## monoclinic TaPt3TeSe7 (space group Pm, monoclinic), atomically thin sheet, 1-layer
HSE06+D3(BJ) results
calculated electronic band gap: 0.00 eV

## Cu3AuIn5Sn3 (space group Cm)
HSE06 results
calculated electronic band gap: 0.00 eV

## LiTiSi2O6 (space group C2/c)
r2SCAN results
calculated electronic band gap: 0.30 eV

## orthorhombic NiHf3Ge2 (100) surface (space group Pnma, orthorhombic), 15.9 Å slab
HSE06 results
calculated electronic band gap: 0.00 eV

## orthorhombic Pt2RhB (100) surface (space group Pmmn, orthorhombic), 4.2 Å slab
HSE06 results
calculated electronic band gap: 0.00 eV

## orthorhombic Ga4Sr3 (100) surface (space group Immm, orthorhombic), 8.6 Å slab
HSE06 results
calculated electronic band gap: 0.00 eV

## hexagonal ordered HfSb0.25As0.5P0.25 (11-20) surface (space group P-6m2, hexagonal), 7.5 Å slab
r2SCAN results
calculated electronic band gap: 0.00 eV

## V6Ga2C (space group I4/mmm), (101) surface, 13.2 Å film
r2SCAN+SOC results
calculated electronic band gap: 0.00 eV